Simulation summary

Within harmonic transition-state theory on r2SCAN+rVV10//rev-vdW-DF2, O2(a) → 2 O(a) over Ru(10-15) predosed with O to 8.9 atoms/nm² (slab cell with a surface area of 1.35 nm²) (remark: the same calculation in rev-vdW-DF2 missed its lab check on clean surfaces' barriers; the layer rearranges into a higher form than its reference, and a lower one may exist; the search may have missed a lower arrangement of the layer) is found to have a log10 of the backward rate constant in s⁻¹ (300 °C, per site at unit coverages) of -10.6.

the reaction HCOOH* → HCOO* + H* on Mo(321) precovered with 10.8 F per nm² (1.11 nm² cell) was studied in harmonic transition-state theory on RPBE//rev-vdW-DF2, where its log10 of the backward rate constant in s⁻¹ (300 °C, per site at unit coverages) equals 4.5.